Simulation summary

[r2SCAN ΔSCF on r2SCAN+rVV10 geometries] fluorinated monoclinic HfO2(-111), with 18.3 F per nm², surface F atom (bonded to Hf; 0.5 Å below the adsorbate-free surface's top heavy atom) beside reacted AlHMe2 (split into CH3Al (on F) and CH4 (with no bond to the surface)), coverage 0.76 per nm² (remark: its lab check passed, but had no case like this; the surface is metastable, as it has a lower form; other products may be lower): F 1s BE (vs. E_vac of the adsorbate-free surface, one-point calibration to experiment) = 691.27 eV